BaNaH3 (Pm-3m) / r2SCAN meta-GGA / density: 3.54 g/cm³ / energy above competing phases: 29 meV/atom / cohesive energy: 2.49 eV/atom
PdSi3P4 (P-43m) / r2SCAN+rVV10 / formation energy: -0.2 eV/atom
Cd4Pt (Im-3m) / DFT (PBEsol) / density: 9.07 g/cm³ / states at Fermi level: 0.25 per eV per atom
KBaP (P63/mmc) / PBEsol, Reuss's bound at 300 K / Reuss bulk modulus at 300 K by PBEsol: 28.1 GPa
RuCu2AlSi (P4mm) / r2SCAN meta-GGA / formation energy: -0.4 eV/atom
PdIrLi3 (R-3m) / r2SCAN meta-GGA / magnetic moment: 0.0 μB/atom
Pb2NaSbTe4 (Cm) / r2SCAN+rVV10 / static dielectric constant: 155
LiNbO3-type TaLiO3 / r2SCAN meta-GGA / formation energy: -3.0 eV/atom [experimental value: formation enthalpy -2.9418 eV/atom (hexagonal, 298 K)]
BeIr2B2 (I4/mmm) / r2SCAN+rVV10 / volume: 10 Å³/atom
CsCl-type LuHg (Pm-3m) / r2SCAN meta-GGA / phonon-limited resistivity at 300 K along the best direction in r2SCAN: 20.25 μΩ cm / ratio of the highest to the lowest resistivity by direction in r2SCAN: 1 / phonon-limited resistivity at 77 K by Ziman's formula: 4.58 μΩ cm / rise of the phonon-limited resistivity with temperature at 300 K in r2SCAN: 0.34 % per K / Drude lifetime of the electrons at 300 K in r2SCAN: 7.9 fs / plasma energy in r2SCAN: 5.53 eV
GaNaI3Cl (P21/c) / DFT (PBEsol) / density: 3.92 g/cm³
NiP8 (C2/m) / r2SCAN+rVV10 / magnetic moment: 0.0 μB/atom